We ran HSE06 on r²SCAN geometries on an O atom (bonded to 3 In at 2.07 to 2.21 Å) in glassy InGaZnO$_4$ (quenched structure 6, no defects) (remark: such values missed their lab check; a learned potential made the glass) and found that its quadrupole coupling C_Q of ¹⁷O is 4.55 MHz.